reconstructed bare monoclinic HfO2(001) with 11.4 nm⁻² of O sites then each taken by 2 F, recoil ejection of HfF4 from the surface, outward-normal kick to the whole HfF4 group incl. shared ligands, 2 Hf-O, 1 Hf-F and 4 F-Hf bonds to the surface, Hf 1.22 Å below the highest atom, 1.06 nm² cell, 0 K, one trajectory, 19.1 eV recoil / r2SCAN molecular dynamics (remark: may be off, as the trajectory didn't conserve energy well) / net rise of the HfF4 over the first 14.78 fs: 0.55 Å / net rise of the HfF4 over the first 29.65 fs: 1.04 Å / net rise of the HfF4 over the first 47.9 fs: 1.57 Å / net rise of the HfF4 over the first 64.85 fs: 2.01 Å / net rise of the HfF4 over the first 85.54 fs: 2.51 Å / net rise of the HfF4 over the first 108.88 fs: 3.02 Å